Calculated properties

[DFT (r2SCAN)] Y2OS (space group P4/nmm): CIELAB lightness = 67, redness (a*) = 6, CIELAB b* = -7, CIELAB chroma C* = 10
[r2SCAN+rVV10] AgMo6Te6 (space group C2/m, #12): CIELAB lightness = 72, redness (a*) = 3, CIELAB b* = -4, CIELAB chroma C* = 5